Q: What does rev-vdW-DF2 on r²SCAN+rVV10 geometries give for one N2 molecule in bond-switching model of amorphous SiO2 at normal density (lowest-energy site in one cell, centered 3.25 Å from the nearest atom of the pristine glass, shortest contact N–O 3.13 Å) (remark: not checked against measurements; the glass is a bond-switching model)?
A: The solution energy (relative to the free gas, negative if bound) is -0.28 eV.

Q: What does DFT (r2SCAN) give for an extra Cu atom in amorphous Ti38B25N37 (relaxed from the largest voids, mean over sites) (remark: not checked against measurements; a learned potential made the glass; the glass settled further at some sites)?
A: The formation energy with μ_Cu = E(bulk Cu) is 0.98 eV.

Task: estimate the r²SCAN+rVV10 result for one triplet O2 molecule in organosilicate glass (SiCOH) with one methyl group to each Si (modelled as Si22C22O33H66) (at one cell's lowest site, centred 2.45 Å from the nearest atom of the undisturbed glass, closest contact O to H 2.72 Å) (remark: not checked against measurements; the glass is a bond-switching model; the search can miss sites where the gas takes an electron or reacts).
Answer: solution energy (relative to the free gas, negative if bound) -0.26 eV and ZPE correction to the solution energy 0.02 eV

Q: What does r²SCAN on r²SCAN+rVV10 geometries give for one Ar atom in a-ZrO2 (lowest-energy site in one cell, centered 1.65 Å from the nearest atom of the pristine glass, shortest contact Ar–O 2.69 Å) (remark: not checked against measurements; a learned potential made the glass; bonds of the glass change)?
A: The solution energy (relative to the free gas, negative if bound) is 2.19 eV.